Calculated properties

Calculations on the (101) surface of LiBa2YH4O2 (I4/mmm) with r2SCAN yield an ionisation energy of 4.6 eV.
With r2SCAN, we obtain for the (0001) facet of Mg$_2$PI (#164) an ionisation energy of 6.2 eV.
Calculations on the (011) surface of BaYAuTe3 (Cmcm) with r2SCAN+rVV10 yield an ionisation energy of 4.8 eV.
Calculations on the (001) facet of Cu(NO$_3$)$_2$ (cupric nitrate) (#92) with r2SCAN+U+rVV10 yield an ionisation energy of 8.2 eV.
Calculations on the (201) facet of AcSCl (#62) with r2SCAN+rVV10 yield an ionisation energy of 6.0 eV.
With r2SCAN+D4, we obtain for the (100) surface of GeSiSe3 (P21/c) an ionisation energy of 5.5 eV.
Calculations on the (010) surface of CdInAsTe (Pmn21) with r2SCAN yield an ionisation energy of 5.2 eV.
Calculations on the (010) facet of SnBe$_2$SiN$_4$ (#7) with r2SCAN yield an ionisation energy of 5.0 eV.
In the lab, SiC (cubic, F-43m) shows an ionisation energy of 7 eV (photoemission threshold). Calculations on the (310) surface of SiC (Cmc21) with r2SCAN yield an ionisation energy of 5.5 eV.
Calculations on the (110) surface of Pb2TiO4 (P42/mbc) with r2SCAN yield an ionisation energy of 4.6 eV.
Calculations on the (001) surface of RbInTe2 (C2/c) with r2SCAN+rVV10 yield an ionisation energy of 5.0 eV.
With r2SCAN+rVV10, we obtain for the (0001) facet of LaCsO$_2$ (#166) an ionisation energy of 2.2 eV.
With r2SCAN, we obtain for the (01-15) surface of EuB2O4 (R-3) an ionisation energy of 1.9 eV.
With r2SCAN, we obtain for the (100) facet of HgCuPS$_4$ (#33) an ionisation energy of 5.7 eV.
Calculations on the (101) facet of GeF$_2$ (germanium(II) fluoride) (#19) with r2SCAN+rVV10 yield an ionisation energy of 6.9 eV.
With r2SCAN, we obtain for the (01-12) facet of delafossite copper indium oxide (#166) an ionisation energy of 4.9 eV.
With r2SCAN, we obtain for the (11-20) facet of TaGaBa$_2$O$_6$ (#164) an ionisation energy of 6.2 eV.
Calculations on the (100) surface of ZnSiSe2 (Pnma) with r2SCAN+rVV10 yield an ionisation energy of 5.7 eV.
With r2SCAN, we obtain for the (10-10) facet of TbS$_3$H$_3$ (#176) (remark: 4f levels left out) an ionisation energy of 6.0 eV.
With r2SCAN+rVV10, we obtain for the (111) facet of GdCs$_3$F$_6$ (#206) an ionisation energy of 6.5 eV.
With r2SCAN+rVV10, we obtain for the (10-14) surface of BaAg2GeS4 (P3121) an ionisation energy of 5.0 eV.
Calculations on the (001) facet of Tl$_2$WO$_4$ (thallous tungstate) (#20) with r2SCAN+rVV10 yield an ionisation energy of 5.8 eV.
Calculations on the (001) facet of HfMgBaSe$_4$ (#62) with r2SCAN yield an ionisation energy of 5.0 eV.
With r2SCAN+rVV10, we obtain for the (102) surface of In7AlAs8 (C2) an ionisation energy of 5.2 eV.
With r2SCAN+U, we obtain for the (001) surface of CuO2 (Pbca) an ionisation energy of 5.8 eV.
Calculations on the (101) facet of Cu$_2$SiO$_3$ (#19) with r2SCAN yield an ionisation energy of 5.6 eV.
Calculations on the (102) facet of Ga$_2$CuLiS$_4$ (#121) with r2SCAN yield an ionisation energy of 5.6 eV.
With r2SCAN, we obtain for the (010) facet of MgSi$_2$O$_5$ (#60) an ionisation energy of 7.4 eV.
Calculations on the (0001) facet of GaGeSe (#166) with r2SCAN+rVV10 yield an ionisation energy of 5.2 eV.
Calculations on the (10-14) facet of LuKTe$_2$ (#166) with r2SCAN yield an ionisation energy of 4.7 eV.
With r2SCAN, we obtain for the (110) surface of Cs2RbYH5F (I4mm) an ionisation energy of 3.9 eV.
With r2SCAN+rVV10, we obtain for the (110) facet of HfTl$_2$O$_3$ (#63) an ionisation energy of 5.6 eV.